{"compound": "copper", "space_group": "Fm-3m", "system": "cobalt impurity atom on the (111) facet, (557) vicinal, no reconstruction, ⟨110⟩/{100} steps, terrace width 12.4 Å, Co terrace adatom (hcp hollow), Co–Co separation 7.6 Å along the step direction", "method": "DFT-PBEsol", "local magnetic moment on Co [Bohr magnetons]": 2.0}